Calculated properties

1. Co₃Fe₂Mn (#123), -1.2% biaxial strain in the (110) plane: LDA theoretical bandgap 0.00 eV
2. MoHfS₃Te (#156), at 2 GPa: HSE06+D3(BJ) theoretical bandgap 0.00 eV
3. La4Se3SPo2 (Cm): HSE06 theoretical bandgap 2.18 eV
4. InMn₂Y (#160): PBEsol+DMFT theoretical bandgap 0.00 eV